Calculated properties

| Formula | Symmetry | Case | Method | Remark | Result |
|---|---|---|---|---|---|
| clean silicon (001) surface with a 2×1 reconstruction | - | reaction PH3(g) → PH2* + H* (dissociative adsorption) at neighbouring atoms of two dimers in one row (bare Si and bare Si), 2.36 nm² surface cell | HSE06-D3(BJ)//r2SCAN+rVV10 | not checked against measurements | adsorption energy before reaction, E(adsorbed) − E(separated) -1.42 eV |
| methylated amorphous SiO2 (a model of SiOCH), with 2.8 Si-CH3 and 1.4 OH per nm², carrying the product of O-H* + Ru(tmm)(CO)3 → O-Ru(CO)3(tmm·H)* | - | reaction Ru(CO)3(tmm·H)* + H2 → RuH(CO)3(tmm·H)* + H* (with that H on an atom that held the fragment), 1.45 nm² supercell | ωB97M-V//r2SCAN+rVV10 | not checked against measurements; one patch of a glass that a learned potential made; the precursor's own reaction is doubtful; the reference surface relaxed to a lower form; the slab may have a lower form; the surface rearranged as it relaxed | ΔE‡ relative to the separated reactants 1.37 eV; ΔEr for forming the adsorbed products from the non-interacting reactants 0.27 eV |
| first intermediate in the aqueous cleavage of the Hf-O bond of HfF3-OSi(OH)3 (a cluster model of a silicate of Hf) by HF2⁻ | - | 3 further explicit waters, etchant at 1 mol/L, a path on which the metal first binds the new group; at this point: with the bond whole and a new group other than water on the metal | ωB97M-V/SMD//B3LYP-D4 | - | Hf-O Wiberg bond order (bond to the leaving group) 0.68; intrinsic atomic orbital (IAO) charge on the Hf center 1.84 e; partial charge on the leaving oxygen from intrinsic atomic orbital analysis -0.98 e |
| short-circuited WN(0001)/ZrO2(111)/WN(0001) capacitor with a polar Pca2_1 film and W-terminated electrodes | - | 6 cation monolayers, single-domain state, abrupt contacts to NiAs-type WN strained onto the film, P defined relative to centrosymmetric cubic fluorite | spin-polarized r2SCAN+rVV10 on geometries relaxed without spin | the same calculation in r2SCAN+rVV10 missed its lab check; includes any change in the interface's bonding | ΔΦB for electrons (P away from electrode − P toward electrode) -0.57 eV |
| the reaction cyclo[CCHCHCHCHCH]* → cyclo[CCCHCHCHCH]* + H* on Mo(321) | - | - | r2SCAN+rVV10//rev-vdW-DF2 | not checked against measurements | reaction energy E_rxn, non-interacting separate adsorbates -0.66 eV |
| Br⁺ fragment ion production via e⁻ + SnBrI3 → SnI3 + Br⁺ + 2e⁻ in the gas phase | - | - | CCSD(T)//ωB97X-D3(BJ) | not checked against measurements | thermodynamic energy threshold E_thr at 0 K 14.54 eV |
| Ni | Fm-3m | adsorbed O* on the (111) facet, fcc-bound O at the foot of the A step (1 Ni_terrace, 2 Ni_foot), unreconstructed (557) vicinal with 12.0 Å wide terraces, step coverage 1 O per 7.3 Å | DFT (PBEsol) | - | O site moment, m(O) 0.1 μ_B |
| a-InGaO (In:Ga = 1:1) | - | hydroxyl's O at an O vacancy holding two H (charge +2) | LAK on r2SCAN geometries | such values missed their lab check; a learned potential made the glass; some sites aren't minima in HSE06 | ¹⁷O C_Q magnitude (mean of 4 sites) 6.06 MHz; 4-site minimum of the magnitude of C_Q = eQV_zz/h for O-17 5.42 MHz; maximum absolute nuclear quadrupole coupling constant C_Q of oxygen-17 among 4 sites 7.56 MHz; ¹⁷O NQCC (C_Q) magnitude scatter (1σ, N = 4 sites) 1.01 MHz |
| clean m-ZrO2(-111) | - | Si atom (in C3H9Si; bonded to 3 C, and to O of the surface) of reacted SiHMe3 (split into C3H9Si (on O) and H (on Zr)), surface coverage 0.75 nm⁻² | PBEsol ΔSCF on r2SCAN+rVV10 geometries | its lab check passed, but had no case like this; other products may be lower | Si 2p3/2 binding energy (referenced to the vacuum level of the adsorbate-free surface, calibrated to one measured line) 105.94 eV |
| yttrium–tellurium neutral-atom pair in isolation | - | lowest state found, E(AB) − E(A) − E(B) | scalar-relativistic MP2 | not checked against measurements; less sure, as one determinant describes the pair poorly | V(r = 1.5 Å) 38.24 eV |
| CHNC(CH3)NC* + O* -> CNC(CH3)NC* + OH* on Ru (10-15) | - | - | harmonic transition-state theory on r2SCAN+rVV10//rev-vdW-DF2 | the same calculation in rev-vdW-DF2 missed its lab check on barriers | log10 k_fwd (s⁻¹ per site, unit coverages) at 200 °C -2.8; log10 k_fwd (s⁻¹ per site, unit coverages) at 300 °C 0.2; log10 k_fwd (s⁻¹ per site, unit coverages) at 400 °C 2.3; log10 of the site-normalized backward rate constant in s⁻¹ at unit coverages, 300 °C -1.6 |
| GeAsSe | Pnna | H incorporated on the Se sublattice (H_{Se}) | HSE06 hybrid DFT | - | dNN(H–Ge) at q = +1 1.53 Å; Δr(H) from the lattice site, q = +1 0.85 Å; dNN(H–Ge) at q = 0 1.61 Å; Δr(H) from the lattice site, q = 0 0.85 Å; dNN(H–Ge) at q = -1 1.55 Å; Δr(H) from the lattice site, q = -1 0.90 Å |
| rutile TiO2 with 4 Al for Ti and 2 O vacancies in 12 formula units | - | one quasi-random cell, stress-free, space group Pm, the ideal rutile cell's axes a ≤ b, single domain at 0 K and fixed strain | DFT (PBEsol) | the same calculation in r2SCAN+rVV10 missed its lab check; undoped rutile TiO2 comes out much too soft | average static permittivity ⟨εs⟩ 42.0; static dielectric constant ε0 in the a direction 44.6; εb(0) 44.6; total (ionic + electronic) dielectric constant in the c direction 36.8 |
| STHs (O-O peroxide defect, q = +2) in a-In-Zn-O (In/Zn = 1/2) | - | on atoms within a few Å of an O site at the top of the valence band, originally bonded to Zn at 1.89 Å, Zn at 2.00 Å, In at 2.17 Å, In at 2.51 Å | DD-PBE0 | a learned potential made the glass; not checked against measurements, and a related check on crystals missed; one site in one model; includes a lasting rearrangement of the glass | (+2/0) charge transition level below the CBM 1.70 eV; (+2/0) charge transition level above the VBM 0.99 eV |
| nitrogen at the coincidence-lattice interface of copper (111) with the oxygen-terminated (0001) face of α-quartz SiO2 | - | solute coverage 1 atom per 0.66 nm², 4:1 coincidence cell, 0° rotation, SiO2 strained 2.8% and 2.8% | DFT (PBEsol) | not checked against measurements; an idealized interface, with no sites tried inside the SiO2 | E_seg,min (from a bulk Cu interstitial site, negative if bound) -0.40 eV |
| amorphous InGaZnO4 (cooled at 270 K/ps) | - | O atom (bonded to 2 In and 1 Zn; 3.66 Å from the defect) at an O vacancy holding one H (charge -1; as H on metal; the missing O was bonded to 2 In and 1 Ga; nearest metals Zn at 1.5 Å, In at 1.9 Å, Zn at 2.1 Å, Zn at 2.6 Å and Ga at 3.0 Å) | LAK on r2SCAN geometries | such values missed their lab check; a learned potential made the glass; metals trap two of the electrons, and in HSE06 such forms are almost never as stable as charge +1; includes a lasting rearrangement of the glass | C_Q(¹⁷O) 4.73 MHz |
| protonolysis reaction WCl5 + CH3CH(CH3)OH → W(CH3CH(CH3)O)Cl4 + HCl in the gas phase | - | - | ωB97X-D3(BJ) | - | W–Cl interatomic distance for the bond that reacts in the first reactant 2.30 Å; MBO of the reacting W–Cl bond in reactant 1 1.10; Hirshfeld partial charge on the W atom of the first reactant 0.51 e; reacting H-O bond distance in reactant 2 0.96 Å; H-O Mayer BO (reacting bond, reactant 2) 0.98 |
| amorphous hydrogenated silicon nitride (SiN:H) with 20 atomic percent hydrogen (simulation cell Si44N62H26) | - | one Ar atom, bottleneck in one glass cell, ring composition 9 Si + 9 N, center-to-nearest-atom distance 1.69 Å in the unperturbed host, shortest contact r(Ar···H) = 2.23 Å | r2SCAN+rVV10 | the glass is a bond-switching model | jump distance 5.1 Å; maximum displacement of any glass atom between the initial and final states of the hop 1.0 Å; hopping barrier for that one jump from its shallower minimum, using coarser settings 0.68 eV; single-hop migration barrier from the deeper site (coarser settings) 1.91 eV |
| gas-phase dissociative ionization e⁻ + Si(O)Me → SiMe⁺ + O + 2 e⁻ | - | - | CCSD(T)//ωB97X-D3(BJ) | not checked against measurements | thermodynamic energy threshold E_thr at 0 K 13.08 eV |
| TaN(111)/Cu(111) contact (Ta-terminated rock-salt TaN, fcc Cu) | - | stacking from bottom to top, 9:13 coincidence cell, strain ≤ 1.2%, close-packed rows rotated by 14° from one crystal to the next | r2SCAN meta-GGA | this method missed its lab check; an idealized interface | work of adhesion of Cu on TaN 3.99 J m⁻² |
| orthorhombic RuB2 | - | r²SCAN geometry, a < c < b setting | HSE06 hybrid DFT | - | Sharvin conductance per unit area through the (001) plane 0.263 ×10¹⁵ S/m²; Sharvin conductance per unit area through the (100) plane 0.238 ×10¹⁵ S/m²; Sharvin conductance per unit area through the (010) plane 0.443 ×10¹⁵ S/m²; Sharvin conductance per unit area through the (110) plane 0.296 ×10¹⁵ S/m²; Sharvin conductance per unit area through the (101) plane 0.265 ×10¹⁵ S/m²; Sharvin conductance per unit area through the (011) plane 0.358 ×10¹⁵ S/m² |
| wurtzite ZnO | P63mc | N on O's site, charge +2, spin 1/2, about Cs symmetry, nucleus: Zn with 3 O at 1.95 to 1.96 Å and 1 N at 2.13 Å, 2.13 Å from the atom with the most spin, mean of 2 alike | r2SCAN on HSE06 geometries | this charge is never the stable one | ⁶⁷Zn quadrupolar coupling constant CQ 21.2 MHz; site spin magnetisation (Voronoi-cell integration) 0.040 electrons |
| hydroxylated monoclinic HfO2(-111), with 2.3 terminal OH and 2.3 bridging OH per nm² | - | Hf atom (bonded to 4 Cl, and to 2 O of the surface) of intact adsorbed HfCl4, coverage 0.76 per nm² | HSE06 ΔSCF on r2SCAN+rVV10 geometries | its lab check passed, but had no case like this; partly dissociated, with a bond stretched by over 18%; at best metastable, as a reacted form is lower; a bond of the surface opens; less sure for a transition metal in a compound | ΔEB(Hf 4f7/2) relative to the substrate line 0.72 eV |
| an N vacancy near the interface of Si3N4 on the polar faces of GaN | - | 3.9 Å into the GaN from interface 1, the Ga face, (0001), of GaN against Si3N4, at a site bonded to 4 Ga | TASK | one site in one model; the same calculation in HSE06 missed its lab check | E(+1/0) − EV, with EV of GaN 2.37 eV; E(0/-1) − EV, with EV of GaN 2.68 eV |
| Mn solute at the Σ9 (221)[1-10] STGB in fcc Cu | - | substitutional at Cu site, 1.3 solute atoms/nm² | DFT-LDA | - | Mn impurity moment 3.58 μ_B |
| TiN (100), bare | - | reaction Ru(tmm)(CO)3 → Ru(tmm)(CO)2* + CO* (Ru(tmm)(CO)3 = tricarbonyl(trimethylenemethane)ruthenium) at a full inhibitor layer of CF3COOH (bound by CF3COOH → C2O2F3* + ½ H2; 5.6 per nm²), 1.78 nm² supercell, gas pressure 10 Pa | transition-state theory on optB88-vdW//r2SCAN+rVV10 | not checked against measurements; from a constrained structure, not a true saddle; its electronic state is in doubt; with estimated vibrations | Arrhenius parameter Ea for the rate constant from the adsorbed state at 250 °C 5.66 eV; decadic logarithm of the rate coefficient in s⁻¹ for reaction out of the adsorbed state at 250 °C -43.2 |
| the aqueous conversion of [Mn(HPO4)(H2O)5] (octahedral, sextet, ligand bound by 1 phosphoryl O, protonated at phosphoryl O) to [Mn(HPO4)(H2O)4] (trigonal bipyramidal, sextet, ligand bound by 1 phosphoryl O, protonated at phosphoryl O) | - | balanced by liquid water; ligand, in any protonation state: phosphate | PBE0-D3(BJ)/SMD//B3LYP-D4 with no outer waters | not checked against measurements | standard-state Gibbs free energy change (25 °C) 5.4 kJ mol⁻¹ |
| an intermediate of the gas-phase ligand exchange Ir(acac)(CO)2 + SiH3N(CH3)2 → Ir(N(CH3)2)(CO)2 + SiH3OC(CH3)(CHC(CH3)(O)) | - | singlet, with both the old and the new bonds; acac: acetylacetonate | ωB97X-D3(BJ) | - | Ir–O distance (bond broken in the reaction) 2.08 Å; bond order (Mayer) of the Ir–O bond broken on going from reactants to products 0.35; Si–N distance (bond broken in the reaction) 1.93 Å; bond order (Mayer) of the Si–N bond broken on going from reactants to products 0.67; Ir–N separation for the bond created by the reaction 2.12 Å; Ir-N Mayer bond order (bond formed by the reaction) 0.48 |
| CH2CHCHCH2O* + O* -> CH2CHCHCHO* + OH* on Rh (211) | - | - | harmonic transition-state theory on RPBE//rev-vdW-DF2 | - | log10 k_fwd (s⁻¹ per site, unit coverages) at 200 °C -1.1; log10 k_fwd (s⁻¹ per site, unit coverages) at 300 °C 1.3; log10 k_fwd (s⁻¹ per site, unit coverages) at 400 °C 3.1; log10 of the site-normalized backward rate constant in s⁻¹ at unit coverages, 300 °C -7.8 |
| the gas-phase dissociation IrCl(NH2) → IrCl + NH2 | - | - | r2SCAN-D4//ωB97X-D3(BJ) | not checked against measurements; a ground state's spin is unsure | D_0 3.58 eV |
| Ge(110) with adsorbed H covering the rest of the surface | - | band of the umbrella of GeH3 bonded to Ge (one mode per cell) at the reacting site after the step GeH4(g) → GeH3* + H* (at two bonded surface atoms (bare Ge and bare Ge)), cell area 1.4 nm² | r2SCAN+rVV10 | the product may have lower forms | wave number (harmonic) 768 cm-1; harmonic wavenumber after deuteration (H → D) 551 cm-1 |
| amorphous 2:1:1 indium-gallium-zinc oxide | - | O atom (bonded to 1 In and 2 Ga; 3.08 Å from the defect) at an O vacancy (charge 0; the missing O was bonded to 1 In, 1 Ga and 2 Zn; nearest metals In at 1.5 Å, Ga at 1.8 Å, Zn at 1.8 Å, Zn at 2.8 Å and Ga at 3.7 Å) | r2SCAN meta-GGA | such values missed their lab check; a learned potential made the glass | C_Q(¹⁷O) 5.60 MHz; EFG tensor asymmetry 0.20 |